Computed values

[r²SCAN+rVV10] (101) surface of α-cristobalite SiO₂ with 4.9 Q³ silanols/nm², band of the O-H stretch of weakly hydrogen-bonded OH bonded to Si (the higher in wavenumber of 2 such; 2 modes per cell) at the reacting site before the step O-H* + BCl3 → O-BCl2* + HCl, 1.6 nm² cell: mean bond length ⟨r⟩ of the stretching bonds = 0.964 Å, Cartesian harmonic force constant k coupling the two atoms along their bond = 48.9 eV/Å², hydrogen-bonded H···O separation = 2.55 Å